{"compound": "CH3C(CH2)CH3* → CH3C(CH2)CH2* + H* on Mo(111)", "method": "RPBE//rev-vdW-DF2", "remark": "not checked against measurements", "ΔrE for separately adsorbed species [eV]": -0.40}
{"compound": "Re(0001) + 5.7 Cl nm⁻² (terrace)", "system": "etch step *ReCl2 + *Cl → ReCl3(g) (the Re is an adatom, and takes Cl from the terrace), 1.05 nm² cell", "method": "RPBE//r2SCAN+rVV10", "remark": "not checked against measurements", "reaction energy to the adsorbed products, before desorption [eV]": 0.43, "ΔEr to the lowest-energy adsorbed product found [eV]": 0.05}